r2SCAN+rVV10 predicts that tetragonal CuHg2GaSe4 in #121 has a phonon mean free path at 50% cumulative lattice thermal conductivity at 300 K (BTE, r2SCAN) of 6.1 nm and a 4-phonon to total scattering rate ratio for heat-carrying modes (phonon BTE, r2SCAN, 300 K) of 34.0 %.

r²SCAN gives orthorhombic KCuScTe3 in #63 a phonon mean free path at 50% cumulative lattice thermal conductivity at 300 K (BTE, r2SCAN) of 8.1 nm and a 4-phonon to total scattering rate ratio for heat-carrying modes (phonon BTE, r2SCAN, 300 K) of 15.9 %.

r²SCAN gives orthorhombic La3FeO6 in #36 a phonon mean free path at 50% cumulative lattice thermal conductivity at 300 K (BTE, r2SCAN) of 46.4 nm and a 4-phonon to total scattering rate ratio for heat-carrying modes (phonon BTE, r2SCAN, 300 K) of 6.3 %.

r²SCAN predicts that orthorhombic Sr2AgCoN2 in #47 has a phonon mean free path at 50% cumulative lattice thermal conductivity at 300 K (BTE, r2SCAN) of 19.8 nm and a 4-phonon to total scattering rate ratio for heat-carrying modes (phonon BTE, r2SCAN, 300 K) of 16.4 %.

r2SCAN+rVV10 predicts that monoclinic Sb2TeS2 in #12 has a phonon mean free path at 50% cumulative lattice thermal conductivity at 300 K (BTE, r2SCAN) of 8.4 nm, a directionally averaged lattice thermal conductivity κl at 300 K for a monoisotopic composition (Peierls–Boltzmann equation, r2SCAN) of 1.06 W m⁻¹ K⁻¹, a 4-phonon to total scattering rate ratio for heat-carrying modes (phonon BTE, r2SCAN, 300 K) of 18.6 % and a lattice thermal conductivity along the most conductive direction at 300 K (BTE, r2SCAN) of 2.05 W m⁻¹ K⁻¹.

r²SCAN predicts that CuMnGaSe3 in Cm has a phonon mean free path at 50% cumulative lattice thermal conductivity at 300 K (BTE, r2SCAN) of 99.0 nm and a 4-phonon to total scattering rate ratio for heat-carrying modes (phonon BTE, r2SCAN, 300 K) of 16.0 %.

r2SCAN+rVV10 predicts that rhombohedral HgIn4As4Se in #160 has a phonon mean free path at 50% cumulative lattice thermal conductivity at 300 K (BTE, r2SCAN) of 23.6 nm and a 4-phonon to total scattering rate ratio for heat-carrying modes (phonon BTE, r2SCAN, 300 K) of 29.4 %.

r2SCAN+rVV10 predicts that trigonal Na2VS2F in #164 has a phonon mean free path at 50% cumulative lattice thermal conductivity at 300 K (BTE, r2SCAN) of 8.1 nm, a 4-phonon to total scattering rate ratio for heat-carrying modes (phonon BTE, r2SCAN, 300 K) of 16.9 % and an increase in lattice thermal conductivity on isotopic purification at 300 K (dispersion-corrected r2SCAN) of 0.36 %.